We ran HSE06 on r²SCAN geometries on an O atom (neighbours Ga at 2.03 Å (which has 5 O), In at 2.04 Å (4 O), In at 2.22 Å (6 O); 2.34 Å from the defect) at an O vacancy (charge +2; the missing O was bonded to 2 In and 1 Ga; nearest metals In at 2.3 Å, In at 2.5 Å, Ga at 3.0 Å, In at 3.2 Å and Ga at 3.4 Å) in amorphous InGaZnO4 (remark: such values missed their lab check; a learned potential made the glass) and found that its quadrupole coupling C_Q of ¹⁷O is 4.81 MHz and its field-gradient asymmetry η is 0.71.
We ran r²SCAN+rVV10 on one Ne atom in densified amorphous SiO2 (at one cell's bottleneck, in a ring of 10 Si and 10 O atoms, centred 1.84 Å from the nearest atom of the undisturbed glass, closest contact Ne to O 2.28 Å) (remark: not checked against measurements; the glass is a bond-switching model) and found that its barrier to permeation (highest point of the easiest path through the glass, relative to the free gas) is 0.77 eV, its barrier to diffusion (highest point of the easiest path through the glass, relative to the lowest site) is 0.91 eV and its zero-point correction to the barrier to permeation is 0.03 eV.